Calculated properties

We ran PBEsol on an isolated Mn adatom at the B-type step (triangular microfacet) on Os(0001) (remark: the same calculation in r2SCAN+rVV10 missed its lab check on barriers) and found that its terrace migration energy for hopping, upper terrace is 0.259 eV, its migration barrier along the step bottom, by hopping is 0.373 eV, its step-down diffusion barrier via the hopping mechanism, relative to the upper-edge site is 0.564 eV and its step-edge (Ehrlich–Schwoebel) barrier for interlayer hopping, descent saddle minus terrace saddle is 0.403 eV.
We ran RPBE on a single Ta adatom at a type-A step edge (square microfacet) of Ni(111) (remark: the same calculation in r2SCAN+rVV10 missed its lab check on barriers; the adatom is metastable, as it's lower once it enters or rearranges the surface) and found that its terrace migration energy for hopping, upper terrace is 0.089 eV, its migration barrier along the step bottom, by hopping is 0.432 eV, its step-down diffusion barrier via the hopping mechanism, relative to the upper-edge site is 1.375 eV, its step-edge (Ehrlich–Schwoebel) barrier for interlayer hopping, descent saddle minus terrace saddle is 1.327 eV, its E_a for step descent by exchange (initial state at the upper step edge) is 0.009 eV and its additional step-edge barrier for exchange descent, taken as descent saddle energy minus terrace saddle energy is -0.040 eV.
When a single Sn adatom at a close-packed step of Pt(100) is calculated with r2SCAN+rVV10 (remark: this method missed its lab check on barriers; the program warned about an electronic state), the terrace migration energy for hopping, upper terrace is 0.832 eV, the migration barrier along the step bottom, by hopping is 0.491 eV, the step-down diffusion barrier via the hopping mechanism, relative to the upper-edge site is 0.960 eV, the step-edge (Ehrlich–Schwoebel) barrier for interlayer hopping, descent saddle minus terrace saddle is 0.268 eV, the E_a for step descent by exchange (initial state at the upper step edge) is 1.000 eV and the additional step-edge barrier for exchange descent, taken as descent saddle energy minus terrace saddle energy is 0.308 eV.
When a single Bi adatom at an A step (with a square microfacet) of Ag(111) is calculated with PBEsol (remark: the same calculation in r2SCAN+rVV10 missed its lab check on barriers), the terrace migration energy for hopping, upper terrace is 0.070 eV, the migration barrier along the step bottom, by hopping is 0.354 eV, the step-down diffusion barrier via the hopping mechanism, relative to the upper-edge site is 0.638 eV, the step-edge (Ehrlich–Schwoebel) barrier for interlayer hopping, descent saddle minus terrace saddle is 0.500 eV, the E_a for step descent by exchange (initial state at the upper step edge) is 0.117 eV and the additional step-edge barrier for exchange descent, taken as descent saddle energy minus terrace saddle energy is -0.021 eV.
We ran RPBE on an isolated Zn adatom at the B-type step (triangular microfacet) on Ru(0001) (remark: the same calculation in r2SCAN+rVV10 missed its lab check on barriers) and found that its terrace migration energy for hopping, upper terrace is 0.080 eV, its migration barrier along the step bottom, by hopping is 0.312 eV, its step-down diffusion barrier via the hopping mechanism, relative to the upper-edge site is 0.321 eV and its step-edge (Ehrlich–Schwoebel) barrier for interlayer hopping, descent saddle minus terrace saddle is 0.325 eV.